Calculated properties

Formula	Space group	Case	Method	Remark	Result
Ag2 cluster on H-terminated Si(111) (one H per top Si atom)	-	unreacted with the surface	rev-vdW-DF2	the same calculation in r2SCAN+rVV10 missed its lab check	energy of the heaped or upright form less the flat-lying form -0.18 eV
Ru2Al3	I4/mmm	Cl trapped at a vacancy of Al, the lowest of the inequivalent Al sites, Cl next to 4 Ru and 5 Al, including the vacancy's formation, Cl taken from HCl with release of H2, removed Al referred to the pure element	r2SCAN+rVV10 on rescaled r2SCAN geometries	not checked against measurements	solution energy E_sol excluding zero-point energy 3.71 eV; impurity solution energy after r2SCAN zero-point correction 3.72 eV
free-standing (001) slab of monoclinic (P21/c) Hf0.5Zr0.5O2 with 8 cation layers	-	Hf and Zr on alternating planes, each surface covered with 2 H2O per 27 Å² cell	r2SCAN+rVV10	not checked against measurements	energy with respect to the bulk monoclinic (P21/c) phase and isolated H2O at 0 K -9.0 meV per cation; ΔE_bulk of the parent phase relative to the m-phase (P21/c) 0.4 meV per cation
single ruthenium adatom on ruthenium (0001) with nickel on a quarter of the top-layer lattice sites	-	-	RPBE	not checked against measurements; the added element's arrangement is assumed	lowest hopping diffusion barrier 0.903 eV
the reaction CH3C(CH3)OH* → CH3C(CH3)O* + H* on W(110)	-	-	r2SCAN+rVV10//rev-vdW-DF2	not checked against measurements	reaction energy at infinite separation of the adsorbed species -1.52 eV
amorphous InGaZnO4 of low density (5.53 g/cm³)	-	O atom (bonded to 1 In and 2 Zn; 3.22 Å from the defect) at an O vacancy holding one H (charge +1; as H on metal; the missing O was bonded to 1 In, 2 Ga and 1 Zn; nearest metals Ga at 1.7 Å, In at 2.5 Å, Ga at 2.6 Å, Zn at 2.7 Å and Ga at 3.4 Å)	LAK on r2SCAN geometries	such values missed their lab check; a learned potential made the glass	oxygen-17 quadrupolar coupling C_Q 4.94 MHz
amorphous-phase Ga2O3	-	O atom (neighbours Ga at 1.88 Å (which has 3 O), Ga at 1.90 Å (4 O), Ga at 1.92 Å (5 O); 2.95 Å from the defect) at an O vacancy (charge +1; the missing O was bonded to 4 Ga; nearest metals Ga at 1.8 Å, Ga at 2.2 Å, Ga at 2.2 Å, Ga at 2.3 Å and Ga at 3.4 Å)	r2SCAN	not checked against measurements; a learned potential made the glass; this form is never the stable one in HSE06	Fermi contact coupling A_iso of ¹⁷O -41.3 MHz; principal ¹⁷O hyperfine coupling constant of smallest magnitude -31.9 MHz; principal value of A(¹⁷O) with the second-largest magnitude -32.2 MHz; ¹⁷O HFC tensor principal value of greatest magnitude -60.0 MHz
the gas-phase reaction Zn(NMe2)2 + H2O → Zn(NMe2)(OH) + HNMe2	-	-	ωB97M(2)//PBE0-D3(BJ)	not checked against measurements; the reactants first form a complex; the barrier from the reactants' complex may be much higher	one-step enthalpic barrier at 298 K, measured from the isolated reactants -24.5 kJ/mol
solid Fe(C7H7O)2 (C7H7O has SMILES CC([O-])=C1C=CC=C1)	-	molecular crystal, space group P21/c, 4 formula units per primitive cell	rev-vdW-DF2	this method missed its lab check on differences between like compounds; probably too high, as the crystal has no thermal expansion or disorder	entropy of sublimation at 298 K and 1 bar 231 J/(mol K)
SiO2 glass of ordinary density modelled by the bond-switching method	-	reaction Si-O + HF → Si-F + H-O of one molecule with one Si-O bond, one scissile bond of 1.64 Å selected for a low-lying transition state, with 4 O around the target Si and 2 Si around the leaving O, whose other bond is at 129° to it	r2SCAN+rVV10	this method missed its lab check on reaction energies; the glass is a bond-switching model	free energy change of the reaction at 25 °C with every gaseous species at 1 bar 0.15 eV; free energy change of the reaction at 400 °C with every gaseous species at 1 bar 0.69 eV; free energy change of the reaction at 900 °C with every gaseous species at 1 bar 1.39 eV
missing O atom with 2 H atoms added, near the boundary of amorphous Al2O3 on amorphous In3GaZn2O8	-	distance from interface 1 into the amorphous Al2O3: 0.4 Å	HSE06	one site in one model; a lower structure may be missing; the passivant doesn't stay bonded at the defect; not checked against measurements	binding energy (positive if bound) relative to 2 separate atoms of interstitial H 5.8 Å into the amorphous Al2O3, Fermi level at the VBM of amorphous In3GaZn2O8 -0.06 eV; E_B (bound if positive) relative to 2 separate interstitial H atoms at 5.8 Å in a-Al2O3, for E_F = E_midgap(a-In3GaZn2O8) -0.06 eV; energy gained by binding 2 separate interstitial H atoms from 5.8 Å into a-Al2O3 (positive if bound), E_F at the bottom of the a-In3GaZn2O8 conduction band -0.06 eV
wurtzite CoO(0001) with 5.7 bridging OH per nm² (a model of cobalt's native oxide)	-	reaction AcOH → OAc* + H* (by O-H scission; AcOH = acetic acid), 1.40 nm² cell	HSE06-D3(BJ)//r2SCAN+rVV10	not checked against measurements	reaction energy to the adsorbed products relative to the separated reactants (annealed surface) -1.76 eV
NiI2(ads) → NiI(ads) + I(ads) on Si-terminated NiSi2(111)	-	-	r2SCAN+rVV10//rev-vdW-DF2	the same calculation in rev-vdW-DF2 missed its lab check	activation energy (E_a) relative to the adsorbed reactant state 0.17 eV
initially bare cubic TaN(100), after replacing 5.2 N per nm² by 3 F each	-	0.77 nm² cell	r2SCAN+rVV10	a rebuilt layer, which a real surface needn't reach; r2SCAN+rVV10's magnetism here may be an artefact; the slab may be too thin; the starting surface has a lower form	mean net atomic charge (Bader) before modification, surface Ta that gains 1 added F neighbours 1.94 e; mean net atomic charge (Bader) after modification, surface Ta with 1 added F neighbors 2.03 e; mean Ta–N back-bond length before modification, for back bonds that stay intact, surface Ta bonded to 1 of the added F 2.198 Å; mean Ta–N back-bond length after modification, intact back bonds of surface Ta bonded to 1 added F 2.202 Å
gas-phase dissociative electron attachment e⁻ + GeMe3(OPh) → GeMe3⁻ + OPh	-	-	B2GP-PLYP-D3(BJ)//ωB97X-D3(BJ)	not checked against measurements; spin-contaminated	thermochemical reaction threshold ΔE(0 K) 2.45 eV
amorphous indium-gallium oxide (3:1 In:Ga)	-	O atom (bonded to 3 In at 2.05 to 2.13 Å), defect-free quenched configuration #4	HSE06 on r2SCAN geometries	such values missed their lab check; a learned potential made the glass	oxygen-17 quadrupolar coupling C_Q 5.92 MHz